## AlN (aluminum nitride), O_N–Zr_Al center, ground-state structure at each charge state q
DD-r²SCAN results
remark: the spin is unsure; not checked against measurements
minimum principal component of the elastic dipole tensor for q = 0 (positive = expansive): 6.5 eV
second-largest principal component of the elastic dipole tensor for charge state 0 (positive if the defect expands the lattice): 12.7 eV
elastic dipole tensor, max. principal value (q = 0, > 0 for expansion): 19.5 eV

## alpha-aluminum oxide [R-3c, no. 167], Y_Al–Va_O center, ground-state structure at each charge state q
DD-r²SCAN results
remark: not checked against measurements
minimum principal component of the elastic dipole tensor for q = 0 (positive = expansive): 8.5 eV
second-largest principal component of the elastic dipole tensor for charge state 0 (positive if the defect expands the lattice): 19.7 eV
elastic dipole tensor, max. principal value (q = 0, > 0 for expansion): 20.9 eV

## monoclinic hafnia [P2₁/c, no. 14], S_O–Zr_Hf center, ground-state structure at each charge state q
r²SCAN results
remark: not checked against measurements
lowest principal value of the elastic dipole tensor for q = +2, EF = E_VBM (positive = expansive): 5.1 eV
intermediate principal value of the elastic dipole tensor (positive = expansive) for charge state +2, Fermi level at the VBM: 12.3 eV
most positive principal value of the elastic dipole tensor for charge state +2, Fermi level pinned at the VBM (positive for an expansive defect): 19.4 eV

## quartz (silica) [P3₂21, no. 154], C_Si–Naᵢ center, ground-state structure at each charge state q
r²SCAN results
remark: the supercell may bias an open shell's anisotropy; not checked against measurements
minimum principal component of the elastic dipole tensor for q = 0 (positive = expansive): -4.8 eV
second-largest principal component of the elastic dipole tensor for charge state 0 (positive if the defect expands the lattice): 2.4 eV
elastic dipole tensor, max. principal value (q = 0, > 0 for expansion): 8.5 eV

## InP (indium phosphide), point defect Ru_In, ground-state structure at each charge state q
r²SCAN results
minimum principal component of the elastic dipole tensor for q = 0 (positive = expansive): -9.4 eV
second-largest principal component of the elastic dipole tensor for charge state 0 (positive if the defect expands the lattice): -8.8 eV
elastic dipole tensor, max. principal value (q = 0, > 0 for expansion): -3.6 eV

## 4H-silicon carbide, As_Si–Cl_C center, ground-state structure at each charge state q
r²SCAN results
remark: not checked against measurements
minimum principal component of the elastic dipole tensor for q = 0 (positive = expansive): 21.1 eV
second-largest principal component of the elastic dipole tensor for charge state 0 (positive if the defect expands the lattice): 24.8 eV
elastic dipole tensor, max. principal value (q = 0, > 0 for expansion): 26.5 eV

## diamond-cubic Ge [Fd-3m], Hg on Ge's site, in its lowest form at each charge
DD-r²SCAN results
lowest principal value of the elastic dipole tensor for q = -1, EF = E_VBM (positive = expansive): -0.4 eV
intermediate principal value of the elastic dipole tensor (positive = expansive) for charge state -1, Fermi level at the VBM: 7.4 eV
most positive principal value of the elastic dipole tensor for charge state -1, Fermi level pinned at the VBM (positive for an expansive defect): 7.4 eV

## HfZrO4 [Pc], Ga on Hf's site next to Ti on Hf's site, an ordered alloy, in its lowest form at each charge
r²SCAN results
remark: the pair may not be bound; the supercell may bias an open shell's anisotropy; not checked against measurements
lowest principal value of the elastic dipole tensor for q = -3, EF = E_VBM (positive = expansive): 0.9 eV
intermediate principal value of the elastic dipole tensor (positive = expansive) for charge state -3, Fermi level at the VBM: 6.3 eV
most positive principal value of the elastic dipole tensor for charge state -3, Fermi level pinned at the VBM (positive for an expansive defect): 11.5 eV

## GaN (gallium nitride), B_Ga–Zn_Ga center, ground-state structure at each charge state q
r²SCAN results
remark: not checked against measurements
minimum principal component of the elastic dipole tensor for q = 0 (positive = expansive): -11.8 eV
second-largest principal component of the elastic dipole tensor for charge state 0 (positive if the defect expands the lattice): -7.5 eV
elastic dipole tensor, max. principal value (q = 0, > 0 for expansion): -0.4 eV

## C (carbon) [Fd-3m, no. 227], O_C–Va_C center, ground-state structure at each charge state q
r²SCAN results
minimum principal component of the elastic dipole tensor for q = 0 (positive = expansive): -0.4 eV
second-largest principal component of the elastic dipole tensor for charge state 0 (positive if the defect expands the lattice): -0.4 eV
elastic dipole tensor, max. principal value (q = 0, > 0 for expansion): 6.2 eV

## cubic scandia, N_O–Zr_Sc center, ground-state structure at each charge state q
HSE06 results
remark: not checked against measurements
lowest principal value of the elastic dipole tensor for q = -2, EF = E_VBM (positive = expansive): 7.9 eV
intermediate principal value of the elastic dipole tensor (positive = expansive) for charge state -2, Fermi level at the VBM: 11.3 eV
most positive principal value of the elastic dipole tensor for charge state -2, Fermi level pinned at the VBM (positive for an expansive defect): 14.4 eV

## c-indium(III) oxide, Hf_In–Oᵢ center, ground-state structure at each charge state q
DD-r²SCAN results
remark: not checked against measurements
lowest principal value of the elastic dipole tensor for q = +1, EF = E_VBM (positive = expansive): 5.2 eV
intermediate principal value of the elastic dipole tensor (positive = expansive) for charge state +1, Fermi level at the VBM: 6.7 eV
most positive principal value of the elastic dipole tensor for charge state +1, Fermi level pinned at the VBM (positive for an expansive defect): 10.9 eV

## hexagonal lanthana, Be_La–Va_La center, at the global minimum of its migration energy profile
HSE06 results
remark: the pair may not be bound; a rival form or path lies close; not checked against measurements
lowest principal value of the elastic dipole tensor for q = -4, EF = E_VBM (positive = expansive): -3.8 eV
intermediate principal value of the elastic dipole tensor (positive = expansive) for charge state -4, Fermi level at the VBM: 4.9 eV
most positive principal value of the elastic dipole tensor for charge state -4, Fermi level pinned at the VBM (positive for an expansive defect): 8.7 eV

## Si (silicon), Sb_Si–Va_Si center, ground-state structure at each charge state q
HSE06 results
remark: the spin is unsure
lowest principal value of the elastic dipole tensor for q = -1, EF = E_VBM (positive = expansive): -22.5 eV
intermediate principal value of the elastic dipole tensor (positive = expansive) for charge state -1, Fermi level at the VBM: 0.3 eV
most positive principal value of the elastic dipole tensor for charge state -1, Fermi level pinned at the VBM (positive for an expansive defect): 0.3 eV

## W (tungsten), Nb_W–Va_W center, at the global minimum of its migration energy profile
r²SCAN results
remark: the same calculation in PBEsol missed its lab check
lowest eigenvalue of the elastic dipole tensor (positive for lattice expansion): -8.7 eV
middle principal value of the elastic dipole tensor Pij (positive = expands the crystal): -6.6 eV
largest eigenvalue of the defect force-dipole tensor (positive when the defect expands the lattice): -6.6 eV

## β-gallium(III) oxide [C2/m, no. 12], vanadium-on-Ga substitution, ground-state structure at each charge state q
r²SCAN results
remark: the supercell may bias an open shell's anisotropy; not checked against measurements
minimum principal component of the elastic dipole tensor for q = 0 (positive = expansive): 1.4 eV
second-largest principal component of the elastic dipole tensor for charge state 0 (positive if the defect expands the lattice): 2.0 eV
elastic dipole tensor, max. principal value (q = 0, > 0 for expansion): 2.4 eV

## ZnSe (zinc selenide), point defect P_Se, ground-state structure at each charge state q
HSEsol results
remark: not checked against measurements
lowest principal value of the elastic dipole tensor for q = +1, EF = E_VBM (positive = expansive): 1.8 eV
intermediate principal value of the elastic dipole tensor (positive = expansive) for charge state +1, Fermi level at the VBM: 7.5 eV
most positive principal value of the elastic dipole tensor for charge state +1, Fermi level pinned at the VBM (positive for an expansive defect): 10.4 eV

## quartz-type germania, point defect Feᵢ, at the global minimum of its migration energy profile
PBEsol results
remark: a rival form or path lies close; the supercell may bias an open shell's anisotropy; not checked against measurements
lowest principal value of the elastic dipole tensor for q = +2, EF = E_VBM (positive = expansive): -1.5 eV
intermediate principal value of the elastic dipole tensor (positive = expansive) for charge state +2, Fermi level at the VBM: 2.1 eV
most positive principal value of the elastic dipole tensor for charge state +2, Fermi level pinned at the VBM (positive for an expansive defect): 2.4 eV

## MgO [Fm-3m], Ga on Mg's site next to a vacancy of O, in its lowest form at each charge
DD-r²SCAN results
remark: not checked against measurements
lowest principal value of the elastic dipole tensor for q = -1, EF = E_VBM (positive = expansive): 14.2 eV
intermediate principal value of the elastic dipole tensor (positive = expansive) for charge state -1, Fermi level at the VBM: 17.3 eV
most positive principal value of the elastic dipole tensor for charge state -1, Fermi level pinned at the VBM (positive for an expansive defect): 17.3 eV

## anatase titanium dioxide, point defect Auᵢ, at the global minimum of its migration energy profile
PBEsol results
remark: not checked against measurements
lowest principal value of the elastic dipole tensor for q = +1, EF = E_VBM (positive = expansive): 9.8 eV
intermediate principal value of the elastic dipole tensor (positive = expansive) for charge state +1, Fermi level at the VBM: 13.4 eV
most positive principal value of the elastic dipole tensor for charge state +1, Fermi level pinned at the VBM (positive for an expansive defect): 13.9 eV

## Ag (silver), vanadium at a substitutional site neighboring an Ag vacancy, at the global minimum of its migration energy profile
RPBE results
remark: a rival form or path lies close; the same calculation in PBEsol missed its lab check
lowest eigenvalue of the elastic dipole tensor (positive for lattice expansion): -2.8 eV
middle principal value of the elastic dipole tensor Pij (positive = expands the crystal): -2.7 eV
largest eigenvalue of the defect force-dipole tensor (positive when the defect expands the lattice): -2.7 eV

## zircon-type ZrSiO₄, Y_Zr–Hᵢ center, ground-state structure at each charge state q
HSE06 results
remark: not checked against measurements
minimum principal component of the elastic dipole tensor for q = 0 (positive = expansive): 10.7 eV
second-largest principal component of the elastic dipole tensor for charge state 0 (positive if the defect expands the lattice): 12.9 eV
elastic dipole tensor, max. principal value (q = 0, > 0 for expansion): 17.4 eV

## GaAs (gallium arsenide), Cu_Ga–S_As center, ground-state structure at each charge state q
HSE06 results
minimum principal component of the elastic dipole tensor for q = 0 (positive = expansive): -8.2 eV
second-largest principal component of the elastic dipole tensor for charge state 0 (positive if the defect expands the lattice): -2.3 eV
elastic dipole tensor, max. principal value (q = 0, > 0 for expansion): -1.8 eV

## ZnTe (zinc telluride), point defect Ti_Zn, ground-state structure at each charge state q
HSE06 results
remark: not checked against measurements
lowest principal value of the elastic dipole tensor for q = +1, EF = E_VBM (positive = expansive): 3.4 eV
intermediate principal value of the elastic dipole tensor (positive = expansive) for charge state +1, Fermi level at the VBM: 3.4 eV
most positive principal value of the elastic dipole tensor for charge state +1, Fermi level pinned at the VBM (positive for an expansive defect): 4.2 eV

## rhombohedral LAO, N_O–Si_Al center, ground-state structure at each charge state q
DD-r²SCAN results
remark: rough, as the host's stress is far from linear; not checked against measurements
lowest principal value of the elastic dipole tensor for q = +4, EF = E_VBM (positive = expansive): 8.0 eV
intermediate principal value of the elastic dipole tensor (positive = expansive) for charge state +4, Fermi level at the VBM: 16.3 eV
most positive principal value of the elastic dipole tensor for charge state +4, Fermi level pinned at the VBM (positive for an expansive defect): 34.4 eV

## bixbyite yttria, point defect Sc_Y, ground-state structure at each charge state q
DD-r²SCAN results
remark: the supercell may bias an open shell's anisotropy; not checked against measurements
lowest principal value of the elastic dipole tensor for q = -1, EF = E_VBM (positive = expansive): -6.5 eV
intermediate principal value of the elastic dipole tensor (positive = expansive) for charge state -1, Fermi level at the VBM: -4.6 eV
most positive principal value of the elastic dipole tensor for charge state -1, Fermi level pinned at the VBM (positive for an expansive defect): -2.2 eV

## monoclinic ZrO2 [P21/c], Ge on Zr's site next to Sr on Zr's site, in its lowest form at each charge
HSE06 results
remark: the pair may not be bound; not checked against measurements
lowest principal value of the elastic dipole tensor for q = -4, EF = E_VBM (positive = expansive): 17.2 eV
intermediate principal value of the elastic dipole tensor (positive = expansive) for charge state -4, Fermi level at the VBM: 30.3 eV
most positive principal value of the elastic dipole tensor for charge state -4, Fermi level pinned at the VBM (positive for an expansive defect): 43.3 eV

## zinc-blende GaP [F-43m], interstitial In, in the lowest form on its migration path
PBEsol results
remark: a rival form or path lies close; not checked against measurements
lowest principal value of the elastic dipole tensor for q = +1, EF = E_VBM (positive = expansive): 15.6 eV
intermediate principal value of the elastic dipole tensor (positive = expansive) for charge state +1, Fermi level at the VBM: 16.3 eV
most positive principal value of the elastic dipole tensor for charge state +1, Fermi level pinned at the VBM (positive for an expansive defect): 16.4 eV